DFT results

An In atom (neighbours O at 2.14, 2.15, 2.16, 2.18, 2.39 and 2.46 Å; H at 2.13 Å; nearest metal Zn at 2.99 Å; 2.13 Å from the defect) at interstitial H (charge 0; as H on metal; nearest metals Zn at 1.7 Å, Zn at 1.9 Å, In at 2.1 Å, In at 2.7 Å and Zn at 3.1 Å) in non-crystalline In-Zn oxide of metal composition In:Zn = 1:3 was studied in HSE06 on r2SCAN geometries (remark: a learned potential made the glass; the structure isn't a minimum in HSE06; this method's Ga and In couplings were 30 to 70% too small in two measured radicals; the isotropic part lacks core polarization; this form is never the stable one in HSE06), where its isotropic ¹¹⁵In hyperfine coupling equals -162 MHz, its principal ¹¹⁵In hyperfine value (smallest in size) equals -139 MHz, its principal ¹¹⁵In hyperfine value (middle in size) equals -172 MHz and its principal ¹¹⁵In hyperfine value (largest in size) equals -174 MHz.
Within r2SCAN+rVV10, wurtzite GaN with 4.17% Sc on the cation sublattice (stress-free, one quasi-random Ga46Sc2N48 cell) is found to have an effective coordination number of Ga of 4.0, a mean bond length of Ga of 1.946 Å, an effective coordination number of Sc of 4.0, a mean bond length of Sc of 2.059 Å, an effective coordination number of N of 4.0 and a mean bond length of N of 1.949 Å.
Within r²SCAN, Ti on Ni's site in B2 NiAl (space group Pm-3m) (remark: not checked against measurements) is found to have a relaxation volume of 9.7 Å³, a local moment on the solute of 0.9 μB, a change in the total moment from the defect of 1.5 μB, a slope of the formation energy with tensile biaxial strain in the (001) plane of -77 meV/% and a slope of the formation energy with tensile strain under uniaxial stress along [100] of -23 meV/%.
Within r2SCAN+rVV10, the removal of one surface atom as AuBr3(g) on Au(100) slab, initially bare, with Br surface coverage of 11.9 atoms per square nanometre (1.34 nm² cell) (remark: not checked against measurements; a rebuilt layer, which a real surface needn't reach; an upper bound) is found to have a removal energy (at the easiest site found, with any ligands taken from the surface) of 2.42 eV.